Computed values

orthorhombic C2 W3 (Cmcm)
functional: PBEsol
formation energy: 0.04 eV per atom

orthorhombic Cd1 Cs2 Se3 Sn1 Te1 (Cmm2)
functional: LDA
remark: doubtful: it includes the strain energy of another functional's geometry
formation energy: -0.75 eV per atom

tetragonal Co4 In1 Sb1 Sn2 (I4/mmm)
functional: r2SCAN
formation energy: 0.55 eV per atom

tetragonal Ca4 O5 Zn1 (I4)
functional: PBEsol
formation energy: -2.69 eV per atom

rhombohedral Ag3 Au1 Ca1 In2 Mg1 (R-3m)
functional: PBEsol
formation energy: -0.30 eV per atom

orthorhombic C<sub>3</sub>H<sub>7</sub>NO<sub>2</sub>Se (P2<sub>1</sub>2<sub>1</sub>2<sub>1</sub>)
functional: r²SCAN+D3(BJ)-ATM
formation energy: -0.45 eV per atom

In3AlSb4 (Pc)
functional: PBEsol
formation energy: -0.07 eV per atom

tetragonal Ag1 Al6 Sn1 (P4/mmm)
functional: PBEsol
formation energy: 0.08 eV per atom

cubic Cu7 Rh1 (Fm-3m)
functional: HSE06
formation energy: -0.01 eV per atom

tetragonal lead metatantalate (PbTa<sub>2</sub>O<sub>6</sub>) (P4/mmm)
functional: r2SCAN
formation energy: -2.76 eV per atom

rhombohedral Na1 S1 Sc1 Se1 (R3m)
functional: SevenNet-0 (machine-learned potential)
formation energy: -1.68 eV per atom

hexagonal Fe2 Ga1 La1 (P6<sub>3</sub>/mmc)
functional: LDA
remark: doubtful: it includes the strain energy of another functional's geometry
formation energy: -0.11 eV per atom

FePtO3 (R-3)
functional: LDA
remark: not the ground state; doubtful: it includes the strain energy of another functional's geometry
formation energy: -1.00 eV per atom

orthorhombic Fe1 Ni1 Pt1 Rh1 (Pmmm)
functional: r2SCAN
formation energy: -0.23 eV per atom

Pb2Cd4Se3Te3 (Cm)
functional: PBEsol
formation energy: -0.33 eV per atom

orthorhombic Pd1 Se1 Te1 (Pmn2<sub>1</sub>)
functional: SCAN+rVV10
formation energy: -0.31 eV per atom

orthorhombic Ir2 Pb1 (Pnma)
functional: r²SCAN+SOC
formation energy: 0.55 eV per atom

orthorhombic Cr1 N3 Nb3 (Immm)
functional: HSE06
remark: doubtful: it includes the strain energy of another functional's geometry
formation energy: -0.88 eV per atom

tetragonal Na2 Se4 Si1 Sr1 (I-42m)
functional: r2SCAN
formation energy: -1.33 eV per atom

orthorhombic ordered LaCd<sub>3</sub>Si<sub>0.5</sub>Ge<sub>0.5</sub> (Amm2)
functional: PET-OMat-S (machine-learned potential)
formation energy: -0.35 eV per atom

tetragonal N1 Nb1 Ti1 (P4/nmm)
functional: MACE-MPA-0 (machine-learned potential)
formation energy: -0.85 eV per atom

tetragonal As4 Cd1 Fe1 Ge2 (I-4)
functional: r2SCAN
formation energy: -0.04 eV per atom

orthorhombic Ge1 Mo1 Si2 Ti4 (Imm2)
functional: AM05
remark: doubtful: it includes the strain energy of another functional's geometry
formation energy: -0.51 eV per atom

tetragonal Ge2 Mo1 Nb2 (P4/mbm)
functional: rMS-RPBEl
formation energy: -0.37 eV per atom

rutile-type tungsten(IV) oxide
functional: rev-vdW-DF2
formation energy: -2.05 eV per atom
experiment: WO2 (P21/c): formation enthalpy = -589.5 kJ/mol (298.15 K)

orthorhombic O4 Sc1 W1 (Cmmm)
functional: LDA
remark: doubtful: it includes the strain energy of another functional's geometry
formation energy: -3.01 eV per atom

Zr2PtS2Se4 (P3m1)
functional: LDA
remark: doubtful: it includes the strain energy of another functional's geometry
formation energy: -1.10 eV per atom

trigonal Ga4 Ni1 (P3<sub>1</sub>21)
functional: SevenNet-l3i5 (machine-learned potential)
formation energy: -0.20 eV per atom

Mn4FePd3 (Pmmm)
functional: SevenNet-l3i5 (machine-learned potential)
formation energy: -0.13 eV per atom

orthorhombic Au1 Y1 Zn1 (Pnma)
functional: r2SCAN
formation energy: -0.76 eV per atom

cubic As1 Ti3 (Pm-3n)
functional: PBEsol
formation energy: -0.56 eV per atom

Sc4PtCu2Ga (R-3m)
functional: PET-OMat-S (machine-learned potential)
formation energy: -0.64 eV per atom